First-principles data

* BrFGe in Pna2_1: r2SCAN+rVV10, harmonic lowest Γ-point optical phonon frequency (r2SCAN, negative if imaginary) 27 cm^-1, maximum Γ-point phonon frequency ω_max (r²SCAN, no non-analytic term correction) 434 cm^-1, softest cell-doubling zone-boundary phonon in r2SCAN (imaginary frequencies given as negative) 19 cm^-1, r2SCAN imaginary soft-mode frequency (most negative value, 0 if none) 0 cm^-1, maximum phonon energy ħω_max (r²SCAN) 480 cm^-1, mean phonon wavenumber at the r²SCAN level 160 cm^-1
* CsGaTe2 in C2/m: DD-RSH-CAM with spin-orbit coupling computed energy gap 2.71 eV
* Ca4MgSr5Te10 in R-3m: r2SCAN ΔHf -1.87 eV atom⁻¹
* BeK4P2 in R-3m: r2SCAN calculated density 1.68 g/cm^3, crystal binding energy relative to isolated atoms 2.52 eV atom⁻¹